Compound & Space group & Functional & Total magnetic moment per atom [μB/atom] \\
\hline
Y2ZrSi2 & P4/mbm & DFT-r2SCAN & 0.00 \\
Sc7Ta2N7 & P4/nmm & DFT-r2SCAN & 0.00 \\
tetragonal thorium telluride (ThTe$_{4}$) & P4/mcc, #124 & r²SCAN+rVV10 & 0.00 \\
hexagonal Al2 Bi1 F3 O3 & P6$_{3}$cm, #185 & r²SCAN+D4 & 0.00 \\
triclinic zinc tantalum oxide (ZnTaO$_{3}$) & P-1, #2 & DFT-r2SCAN & 0.00 \\
Be5CN2 & P63mc & DFT-r2SCAN & 0.00 \\
trigonal Au3 Pb7 Pt7 Sc3 Sn3 Th3 Zr4 & P3m1, #156 & r²SCAN+rVV10 & 0.00 \\
YSc7V8O32 & I-42m & DFT-HSE06 & 0.00 \\
tetragonal sodium indium telluride (NaInTe$_{2}$) & I4/mcm, #140 & DFT-r2SCAN & 0.00 \\
tetragonal As2 Cs1 Ir4 Re1 Sc1 & P4/mmm, #123 & DFT-r2SCAN & 0.00 \\
cubic Y$_{8}$Ir$_{3}$Pd$_{21}$ intermetallic & Fm-3m, #225 & DFT-r2SCAN & 0.00 \\
Mg12Cd5Zn12GeSe30 & Cm & HSEsol & 0.00 \\